Calculated properties

individual B atom on the (100) surface of Pd by r2SCAN+rVV10 (remark: this method missed its lab check on barriers; the saddle lies beneath the surface; the slab's magnetism may be an artefact) -> minimum activation energy for surface diffusion by hopping 0.913 eV
Re monomer on monolayer MoTe2 by HSE06//r2SCAN+rVV10 (remark: the same calculation in r2SCAN+rVV10 missed its lab check on barriers; the adatom is metastable, as it's lower once it enters or rearranges the surface; it may sink or react before it hops; assumes that the spin changes freely along the path) -> minimum activation energy for surface diffusion by hopping 0.493 eV
a single Re adatom on Ti(0001) by PBEsol (remark: the same calculation in r2SCAN+rVV10 missed its lab check on barriers; the program warned about an electronic state) -> minimum activation energy for surface diffusion by hopping 0.284 eV
single Cu atom adsorbed on the Ag(111) surface at a biaxial tensile strain of 1.5% by r2SCAN+rVV10 (remark: not checked against measurements) -> minimum activation energy for surface diffusion by hopping 0.084 eV
a single Zr adatom on bare θ-TaN(0001), ending in Ta by rev-vdW-DF2 (remark: the same calculation in r2SCAN+rVV10 missed its lab check on barriers) -> minimum activation energy for surface diffusion by hopping 0.197 eV
single Cu adatom on single-layer WSe2 with its in-plane lattice constant expanded by 3% in both directions by PBEsol (remark: the same calculation in r2SCAN+rVV10 missed its lab check on barriers) -> minimum activation energy for surface diffusion by hopping 0.311 eV
a single Cl adatom on Ir(100) by r2SCAN+rVV10 (remark: this method missed its lab check on barriers) -> minimum activation energy for surface diffusion by hopping 0.182 eV
isolated Mn atom on bare Si(100) with tilted surface dimers in p(2×2) order by PBEsol (remark: the same calculation in r2SCAN+rVV10 missed its lab check on barriers; the adatom is metastable, as it's lower once it enters or rearranges the surface; it may sink or react before it hops; probably depends on the cell's size; assumes that the spin changes freely along the path; functionals disagree on its spin) -> minimum activation energy for surface diffusion by hopping 0.788 eV, ΔE_hop, second easiest direction 0.842 eV
a single Sb adatom on Ru(10-10) by PBEsol (remark: the same calculation in r2SCAN+rVV10 missed its lab check on barriers) -> minimum activation energy for surface diffusion by hopping 0.380 eV, ΔE_hop, second easiest direction 1.214 eV
single Mn atom adsorbed on monolayer 1T-ZrS2 by r2SCAN+rVV10 (remark: this method missed its lab check on barriers; may depend on the cell and k-mesh) -> minimum activation energy for surface diffusion by hopping 0.667 eV
Co/WC(0001) (W-terminated, clean), single adatom by RPBE (remark: the same calculation in r2SCAN+rVV10 missed its lab check on barriers) -> minimum activation energy for surface diffusion by hopping 0.407 eV
a single Ti adatom on bare wurtzite ZnO(10-10) by r2SCAN+rVV10 (remark: this method missed its lab check on barriers; the adatom is metastable, as it's lower once it enters or rearranges the surface; it may sink or react before it hops; may depend on the cell and k-mesh) -> minimum activation energy for surface diffusion by hopping 1.006 eV